Computed values

1. Sr2CaMg3 (No. 123): HSEsol calculated electronic band gap 0.00 eV
2. Ru2CoCu (P-6m2), (11-20) surface, 5.2 Å film: r2SCAN surface energy 2.49 J/m²
3. Ga4AlSb5 (I-4m2), (100) surface, 6.5 Å film: HSE06 ionisation energy 5.03 eV
4. YTaN2O (No. 26), (010)-oriented surface, thickness t = 6.1 Å: vdW-DF3-opt2 (remark: doubtful: it includes the strain energy of another functional's geometry) surface energy 0.92 J/m²
5. BaAuGa2 (R-3m), (11-20) surface, 6.6 Å film: PBEsol surface energy 0.72 J/m²
6. Cu2Te (C2/m), neutral Te vacancy, 24-atom cell: optB88-vdW DOS within ~0.4 eV of E_F 0.283 states/eV per atom
7. Cs2CaCd2Te4 (No. 12), neutral Ca_Cd, 36 atoms per supercell, pure elements as reference: HSE06 formation enthalpy -1.83 eV
8. ZnSnBi2 (No. 122), (110)-oriented surface, thickness t = 4.6 Å: r2SCAN ionisation energy 4.59 eV
9. Sn2Te2Se (No. 166): rVV10 wavenumber of the lowest-lying optical phonon at the Brillouin zone centre (negative if imaginary) 39.47 cm-1
10. Cu7Zn (No. 225), neutral C_i, 32-atom host supercell, Cu-rich regime: PET-OMat-S (machine-learned potential) formation enthalpy 2.45 eV
11. Cs2TeCl4I2 (I4/mmm), (101) surface, 6.3 Å film: PBEsol surface energy 0.05 J/m²
12. Ca3Mg3In2 (No. 189), neutral Mg_In, 24-atom supercell: r2SCAN+rVV10 DOS within ~0.4 eV of E_F 0.603 states/eV per atom